First-principles data

Formula	Space group	Theory	Remark	Formation enthalpy [eV per atom]
LaOs2Zn2C	P4/mmm	PET-OMat-S (machine-learned potential)	-	-0.17
Al2La6NO	No. 225	PBEsol	-	-1.12
Sn2CdPb5Se8	No. 8	PBEsol	-	-0.49
C14H12N2Se4	No. 2	r2SCAN+D3(BJ)	-	0.05
RuCu3F7	No. 8	HSE06	doubtful: it includes the strain energy of another functional's geometry	-1.52
PdTa4	No. 87	SevenNet-0 (machine-learned potential)	doubtful: it relaxed to a cell whose proportions differ from the given one's by over 8%	-0.17
La5PAs4	Immm	MS-PBEl	doubtful: it includes the strain energy of another functional's geometry	-1.64
AlGa2N2Sb	No. 156	PBEsol	-	-0.46
V2ZrHfN4	No. 156	rev-vdW-DF2	-	-1.07
C14H14PtO16	No. 2	rVV10	-	-0.77
GaPdLa	No. 187	PET-OMAD-S (machine-learned potential)	doubtful: it relaxed to a cell whose proportions differ from the given one's by over 8%	-0.84
ZnCd4SeTe4	No. 119	r2SCAN	-	-0.59